Computed values

rev-vdW-DF2 predicts that loss of one H atom from adsorbed PH2 to the surface, forming PH* and H*, on Al-terminated NiAl(100) has a stretched P-H bond length in the TS geometry (bond breaking) of 1.73 angstrom, a ν‡ (magnitude of the imaginary frequency, fixed slab) of 1037 cm^-1, a net QTAIM charge on the adsorbate in the transition state of -1.30 e and a change in forward activation energy on including zero-point energy of -0.15 eV.